Computed values

Sr3Ca3As4P2 [P-62m], neutral P vacancy, 36-atom cell by BLYP (remark: doubtful) -> net spin moment of the cell 0.250 μB, largest spin moment on one atom 0.039 μB